Calculated properties

[DFT (r2SCAN)] Cu in Fm-3m, (111) cleavage through a layer of substitutional Bi on Cu sites, Bi in the uncleaved crystal, Bi areal density 9.04 nm⁻², i.e. 1 per 2 primitive 2D cells, uncharged cell, interlayer spacing 2.06 Å at the cut (remark: the guests by themselves already part the crystal): partial charge on bismuth from Bader analysis = 0.13 e, nearest-neighbor Bi-Bi distance = 2.527 angstrom, expansion perpendicular to the sheet = 1.86 angstrom
[hybrid DFT (HSE06)] 4H-SiC in P63mc, Sc on Si's site next to Ti on Si's site, 4H polytype, charge 0, spin 1/2, on the quasi-cubic site of Si and the quasi-cubic site of Si, about C1 symmetry, nucleus: C with 4 Si at 1.87 to 1.90 Å, 2.8 Å from the atom with the most spin, the lower in isotropic coupling's size of 2 such: isotropic HFCC for ¹³C = 15.4 MHz, dipolar part of the ¹³C hyperfine interaction, (A∥ − A_iso)/2 = 7.27 MHz, Voronoi spin population of the atom = 0.065 electrons, atomic s spin population ρs (PAW sphere) = 0.003 electrons, net p-electron spin within the atom's projector augmented-wave sphere = 0.039 electrons
[rev-vdW-DF2//r2SCAN+rVV10] (101) α-cristobalite SiO₂ bearing 4.9 OCH₃ groups per nm², etch step (*O)3Si(OCH3) + HF(g) + HF(g) → (*O)2SiF(OCH3) + *OH + HF(g) (HF breaking the Si-O back bond, with a second HF as the proton's relay), computational cell spanning 1.63 nm² in the surface plane (remark: r2SCAN+rVV10 missed its lab check on barriers): activation energy Ea with respect to the adsorbed reactant state = 1.11 eV, transition-state energy relative to the separated reactants = 0.16 eV, reverse barrier from the adsorbed products = 0.05 eV
[HSE06-D3(BJ)//r2SCAN+rVV10] a-InGaZnO₄ with 6.9 OH/nm², reaction O-H* + O-SiMe2(NMe2)* → (O)2SiMe2* + HNMe2 (later ligand exchange; following O-H* + SiMe2(NMe2)2 → O-SiMe2(NMe2)* + HNMe2; the grafted Si is bonded to one O of the surface), cell cross-section 1.16 nm² parallel to the surface (remark: r2SCAN+rVV10 missed its lab check on barriers; a higher saddle may lie on the way; may be largely strain; one patch of a glass that a learned potential made; other bonds change too; the path ends above the lowest product, and the step's own rise may be far lower; the saddle covers only part of the step): overall kinetic barrier for reaction and desorption (largest cumulative climb between any state and a later one) = 1.25 eV
[RPBE on r2SCAN geometries] HfC in Fm-3m, vacancy-assisted Zn migration, Hf-site substitutional–vacancy pair, vacancy also on the Hf site (remark: not checked against measurements): solute–vacancy binding energy (positive = attractive) = 2.53 eV
[G0W0@ωB97X-D3(BJ)//ωB97X-D3(BJ)] gaseous SnCl3(hfac), name: trichloro(hexafluoroacetylacetonato)tin (remark: not checked against measurements): negative of the energy of occupied level 20 relative to vacuum, counted from the highest, degenerate levels grouped = 18.5 eV, negative of the energy of occupied level 21 relative to vacuum, counted from the highest, degenerate levels grouped = 19.5 eV, negative of the energy of occupied level 22 relative to vacuum, counted from the highest, degenerate levels grouped = 20.3 eV, negative of the energy of occupied level 23 relative to vacuum, counted from the highest, degenerate levels grouped = 21.0 eV, negative of the energy of occupied level 24 relative to vacuum, counted from the highest, degenerate levels grouped = 21.1 eV, negative of the energy of occupied level 25 relative to vacuum, counted from the highest, degenerate levels grouped = 22.0 eV
[hybrid DFT (HSE06)] Si₂CN₄ in Aea2, K_Si, using elemental reference phases for the atomic chemical potentials (remark: not checked against measurements): formation energy at the VBM for charge state -3 = 15.20 eV
[hybrid DFT (HSE06)] monoclinic HfO₂ in P2₁/c, Sn_Hf–Nᵢ, most stable configuration of each charge state (remark: the supercell may bias an open shell's anisotropy; not checked against measurements): slope of the defect formation energy versus biaxial strain in the (001) plane (tensile positive) for charge state 0 = -148 meV/%, strain derivative of the defect formation energy under uniaxial tension along [100], charge state 0 = 37 meV/%
[rev-vdW-DF2] vertically stacked bilayer of ZrSSe over SnS₂ (ZrSSe ordered S-Zr-Se from below) in AbC BcA stacking, registry given bottom first, anions in caps, strained to a shared lattice constant a (remark: not checked against measurements): valence band edge referenced to the upper vacuum level = -5.965 eV, conduction band minimum relative to the top vacuum level = -5.563 eV
[r2SCAN+rVV10] clean, 2×1-reconstructed (001) face of silicon, band of the wag of AsH2 bonded to Si (one mode per cell) at the reacting site after the step AsH3(g) → AsH2* + H* (at neighbouring atoms of two dimers in one row (bare Si and bare Ge)), cell covering 2.4 square nanometres (remark: not checked against measurements; the product may have lower forms): infrared intensity per cell for polarization perpendicular to the surface = 4.7 km/mol
[r2SCAN ΔSCF on r2SCAN+rVV10 geometries] bare C54-phase TiSi₂(001), N atom (bonded to 2 Si and 2 Ti of the surface) of reacted Co(CO)3(NO) (split into C3CoO3 (on Si and Ti), N (on Si and Ti) and O (on Si and Ti)), adsorbed at a surface density of 0.64 × 10¹⁴ per cm² (remark: its lab check passed, but had no case like this; the thin slab distorts; the surface is metastable, as it has a lower form; other products may be lower): N 1s core-level binding energy relative to EF (calibrated against one experimental peak) = 396.82 eV
[rev-vdW-DF2] reaction MoCp2Cl2(g) + H2O2(g) → Mo(s) + 5/3 CpH(g) + 5/3 CO(g) + 1/6 O2(g) + 2 HCl(g) (remark: this method missed its lab check, putting depositions too far uphill): electronic contribution to the reaction energy = 1.16 eV, Gibbs reaction energy at 200 °C, all gases at 1 bar each = -1.89 eV, Gibbs reaction energy at 300 °C, all gases at 1 bar each = -2.44 eV, Gibbs reaction energy at 400 °C, all gases at 1 bar each = -2.98 eV